DFT results

DFT (PBEsol) run on USn3 intermetallic (P4/mmm), +3% biaxial strain in the (110) plane finished: net spin moment = 0.00 μ_B/atom
GAM run on Ni2In intermetallic (Pnma), +1.5% uniaxial strain along [001] finished: electronic density of states near the Fermi level (within about 0.4 eV) = 0.791 states/eV per atom
r2SCAN meta-GGA run on PuNi2Si2 (I4/mmm) finished: electronic density of states near the Fermi level (within about 0.4 eV) = 1.032 states/eV per atom, spin polarization near EF = 0.53 %, maximum local spin moment = 4.777 μB
LDA+SOC run on MnGe (manganese monogermanide) (P6/mmm), spins alternating (0001) planes (remark: doubtful: it includes the strain energy of another functional's geometry) finished: energy relative to the FM-initialized state = 14.47 meV per Mn atom